Computed values

Task: estimate the hybrid DFT (HSE06) result for a Re-for-Ge substitution (ReGe) in Hf$_{3}$Ge$_{2}$ [P4/mbm, #127] (on 1 of 12 sublattice sites).
Answer: substitution energy 2.39 eV

Q: What does DFT (r2SCAN) give for a Ga-for-Pt substitution (GaPt) in fluorite-type PtSn$_{2}$ (on 1 of 8 sublattice sites)?
A: The lattice constant a is 6.523 Å, the mean distance from the doped site to its 8 nearest neighbours is 2.883 Å and the change in volume per atom is 1.952 %.

Q: What does DFT (PBEsol) give for the (001) surface plane of Nb$_{2}$W$_{2}$Mo$_{3}$ [C2/m, #12] (7.0-Å-thick slab)?
A: The surface energy is 3.66 J/m².

Task: estimate the mBEEF result for Au substituting for Hg (next to 4 Te) in CdHg2STe2 [Imm2] (1 in 10) (remark: doubtful: it includes the strain energy of another functional's geometry).
Answer: substitution energy 0.55 eV